InGaZnO4 in the amorphous phase, In atom (bonded to 6 O; to 5 O without the defect; 3.35 Å from the defect) at an O vacancy (charge +2; the missing O was bonded to 3 In and 1 Zn; nearest metals Zn at 1.7 Å, In at 2.2 Å, In at 2.3 Å, Ga at 3.1 Å and Ga at 3.3 Å) | r2SCAN (remark: such values missed their lab check, which had only other elements; a learned potential made the glass; includes a lasting rearrangement of the glass) | ¹¹⁵In NQCC (C_Q) 209 MHz | η_Q 0.41